Computed values

PET-MAD-S 1.6 (machine-learned potential) predicts that HgZnSeTe (space group R3m, rhombohedral) has an elastic tensor component C<sub>44</sub> of 16.50 GPa, a ν (Hill average) of 0.322, a longitudinal acoustic velocity (polycrystalline average) of 3.263 km s⁻¹, a transverse acoustic velocity v<sub>T</sub> in polycrystalline form of 1.674 km s⁻¹ and a Θ<sub>D</sub> (elastic) of 181.7 K.